Simulation summary

the aqueous cleavage of the Si-Ge bond of Si(GeH3)(OH)2-GeH3 (a cluster model of SiGe) by water (helped by F⁻), 3 further explicit waters, etchant at 1 mol/L, direct path with no adduct | B3LYP-D4/C-PCM (remark: this method missed its lab check; ωB97M-V's barriers for Ge and SiGe are far above those from measured etch rates) | Gibbs free energy rise ΔG (25 °C, between the two barrier-defining points of ωB97M-V): 76.7 kJ/mol
the aqueous cleavage of the Sn-O bond of Sn(OH)3-OSn(OH)3 (a cluster model of SnO2) by OH⁻, no further explicit waters, etchant at 1 mol/L, hydrolysis | B3LYP-D4/C-PCM (remark: this method missed its lab check; the metal has fewer neighbors than in many solids, so may react far more easily than its film; the metal may hold too few waters; with so few waters the separated reactants lie too high, so the etchant seems too reactive; ωB97M-V's barriers on metals are below measured ones; forms with a further bridge, which can be much lower, were left out) | Gibbs free energy rise ΔG (25 °C, between the two barrier-defining points of ωB97M-V): 80.2 kJ/mol